Simulation summary

Calculations on perovskite SrTiO<sub>3</sub> with 1 substitutional Al_Ti and 1 interstitial H in 4 formula units (lowest-energy config. found, stress = 0, SG P1, pseudocubic a ≤ b ≤ c, single domain, 0 K, const. strain) with LDA (remark: the same calculation in r2SCAN+rVV10 missed its lab check; the cell is polar, so this may be a frozen ferroelectric's response; omits the quantum motion that keeps real SrTiO3 non-polar) yield a mean static permittivity of 100, a static permittivity along a of 43.4, a static permittivity along b of 186 and a static permittivity along c of 70.8.
With PBEsol, we obtain for Sn-alloyed polar Pca2₁ HfO<sub>2</sub> with Sn on 6.25% of cation sites ((111) layer biaxially strained by +2%, one Hf<sub>30</sub>Sn<sub>2</sub>O<sub>64</sub> quasirandom cell, no configurational averaging) (remark: not checked against measurements) a mean static permittivity (at fixed strain) of 24.7, a static permittivity normal to the film (at fixed strain) of 22.6, a mean optical permittivity of 5.12, a static permittivity along the long axis a (at fixed strain) of 20.4, a static permittivity along b (at fixed strain) of 27.2 and a static permittivity along the polar axis c (at fixed strain) of 26.5.